At the PET-MAD, on structures that it relaxed and DFT didn't level, the (1 0 0) Li2ZnSnO4 surface (#119) (remark: on (100), N next to Sn, H to O and Sn) shows an energy barrier for NH3(ads) dissociation from a machine learning force field (MLFF), with structures optimised by the same model of 0.60 eV and a MLIP transition-state energy for NH3 dissociation on MLIP-relaxed structures of -0.286 eV.